## Cs2Se (space group Fdd2, orthorhombic), (010) face, film thickness 4.8 Å
r2SCAN results
EA: 0.72 eV